Simulation summary

Compound  System  Method  Remark  Energy (enthalpy) relative to AbBcBbA BcCaCcB stacking [meV per unit cell]  Spacing of the atomic planes bounding the van der Waals gap [angstrom]
a parallel bilayer of WSi2N4 midway between AbBcBbA BcCaCcB and AbBcBbA CaAbAaC stacking  under a vertical pressure of 1 GPa, sites lettered from the bottom, anions in capitals  LDA  not checked against measurements  14.39  2.972